Computed values

Compound & Space group & Case & Functional & Remark & Result \\
\hline
Ba2YInTe5 & Cmc21 & electrons & HSE06 + SOC & - & Seebeck coefficient at 300 K (doping 1e+18 per cm³) -357 μV/K; Seebeck coefficient at 300 K (doping 1e+19 per cm³) -178 μV/K; Seebeck coefficient at 300 K (doping 1e+20 per cm³) -63 μV/K \\
Cu$_{3}$In$_{3}$O$_{8}$ & P2$_{1}$/c & - & r2SCAN meta-GGA & - & volume 12.1 Å³ per atom \\
Ba$_{2}$La$_{2}$CoTe$_{2}$O$_{12}$ & R$\bar{3}$ & - & r²SCAN+U & - & rms displacement at 298 K (Te, c) 0.063 Å; rms displacement at 298 K (Te, perpendicular to c) 0.056 Å; rms displacement at 298 K (O, c) 0.096 Å; rms displacement at 298 K (O, perpendicular to c) 0.090 Å \\
CsSmCdSe3 & Cmcm & - & r²SCAN and r²SCAN+rVV10 & - & static permittivity 11.5 \\
zinc gallium selenide & P$\bar{4}$2m & - & r2SCAN meta-GGA & - & isochoric specific heat at 298 K 0.317 J/(g K) \\
BiTeO$_{4}$ & Cc & positive charge carriers (holes) & HSE06 + SOC & - & Seebeck coefficient at 600 K (doping 1e+18 per cm³) 733 μV/K; Seebeck coefficient at 600 K (doping 1e+19 per cm³) 534 μV/K; Seebeck coefficient at 600 K (doping 1e+20 per cm³) 337 μV/K; Seebeck coefficient at 600 K (doping 1e+21 per cm³) 145 μV/K \\
Cu$_{2}$MgSiS$_{4}$ & I$\bar{4}$2m & - & r2SCAN meta-GGA & - & highest polar longitudinal frequency 543 cm-1 \\
SrYAgTe2S & Cmcm & at 300 K & r²SCAN+rVV10 & - & cubic forces at classical thermal displacements percent of harmonic 21; four phonon percent of heat carrying phonons scattering 8; tunnelling percent of conductivity 7 \\
corkite (PbFe$_{3}$(PO$_{4}$)(SO$_{4}$)(OH)$_{6}$) & - & at 300 K & r²SCAN+U & - & lattice thermal conductivity (a) 1.1 W/(m K); lattice thermal conductivity (b) 1.1 W/(m K); lattice thermal conductivity (c) 0.96 W/(m K) \\
AlNb$_{3}$(PO$_{4}$)$_{6}$ & R3 & - & r2SCAN meta-GGA & - & strongest Raman line 1325 cm-1; strongest Raman line percent of area 20; strongest Raman line efficiency 170 ×10⁻⁹ per cm per sr; total Raman efficiency 820 ×10⁻⁹ per cm per sr; mean electronic permittivity 3.23 \\
Zr$_{2}$Se$_{3}$S$_{3}$ & Pm & - & r²SCAN+rVV10 and r²SCAN & - & electron Frohlich coupling 0.573; electron polaron binding 18 meV; electron polaron mass 0.85 m_e; hole Frohlich coupling 0.499; hole polaron binding 16 meV; hole polaron mass 0.55 m_e \\
half-Heusler TaFeSb & F$\bar{4}$3m & positive charge carriers (holes) & r²SCAN + SOC & The undoped crystal's own electrons and holes change the coefficient by 10 μV/K or more up to 10¹⁸ per cm³ at 900 K, and the second set's often at heavier doping and lower temperature too. Those values hang on the gap, and on giving electrons and holes the same relaxation time. HSE06 gives these bands a gap of 1.57 eV & highest power factor over relaxation time (300 K) 30 ×10¹⁰ W/(m K² s); highest power factor over relaxation time (600 K) 80 ×10¹⁰ W/(m K² s); highest power factor over relaxation time (900 K) 120 ×10¹⁰ W/(m K² s) \\
SrPdWO$_{6}$ & P312 & - & r2SCAN meta-GGA & - & mean on site force constant (Sr) 92 N/m; mean on site force constant (Pd) 582 N/m; mean on site force constant (W) 526 N/m; mean on site force constant (O) 226 N/m \\
BaGaAlS$_{4}$ & P4/nbm & at 300 K & r²SCAN+rVV10 & - & median free path (heat carriers) 17 nm; median speed (heat carriers) 2.4 km/s; median lifetime (heat carriers) 8.3 ps \\
La$_{2}$MgZnSe$_{5}$ & Cmc2$_{1}$ & - & r2SCAN meta-GGA & - & electron Frohlich coupling 1.78; electron polaron binding 46 meV; electron polaron mass 1.3 m_e; hole Frohlich coupling 1.47; hole polaron binding 38 meV; hole polaron mass 0.76 m_e \\
hexagonal perovskite RbMgH3 & P63/mmc & - & r2SCAN meta-GGA & - & mean on site force constant (Rb) 46 N/m; mean on site force constant (Mg) 104 N/m; mean on site force constant (H) 46 N/m \\